DFT results

Q: What does optB86b-vdW on r2SCAN geometries give for vacancy-mediated Rh diffusion in tungsten silicide [I4/mmm] (on W's site, paired with a vacancy of W, rich limits set by the pure elements or spontaneous vacancies, ignoring other compounds) (remark: the same calculation in r2SCAN missed its lab check; may not be converged with the cell's size; an upper bound; diffusion in real samples may be far faster)?
A: The activation energy for diffusion including vacancy formation in the tungsten-rich limit is 9.05 eV and the activation energy for diffusion including vacancy formation in the silicon-rich limit is 8.13 eV.

Q: What does r2SCAN+rVV10 give for a loss peak (mostly the O-H stretch of weakly hydrogen-bonded OH bonded to two Al) in the infrared difference spectrum (after less before, reacting groups only, field normal to the surface, 20 cm-1 line width) of the step O-SiMe3* + AlMe3 → O-AlMe2* + SiMe4 (earlier: SiMe3(NMe2) binds at O-H and loses NMe2 as HNMe2) on surface-hydroxylated α-Al2O3(0001) with bridge-bonded OH at an areal density of 15.3 nm⁻² (1.4 nm² cell) (remark: not checked against measurements; the product may have lower forms)?
A: The decrease in IR intensity per cell (single-line equivalent, matched by peak height) is 57 km/mol.

Q: What does r2SCAN ΔSCF give for an O atom (bonded to 4 Hf at 2.09 to 2.49 Å; 3.9 Å from the defect's centre; 4.2 Å into the amorphous HfO2 from the electrode's outer plane) at interstitial O (1.2 Å outside the electrode's outer plane) in a stack of non-crystalline HfO2 confined between the (001) faces of two Ti3AlC electrodes (remark: atoms' shifts narrowly missed their lab check; one small model of the interface; includes a wider rearrangement of the stack; the stack's own moments are left out)?
A: The O 1s binding energy shift with respect to the same atom without the defect is 0.48 eV.

Task: estimate the r2SCAN result for an added Mo atom in Mo5Si3 [I4/mcm] (having taken the site of one Si, which it pushed off).
Answer: point-defect relaxation volume from a 192-site supercell calculation 22.5 Å^3 and shortest defect–Si distance 2.48 Å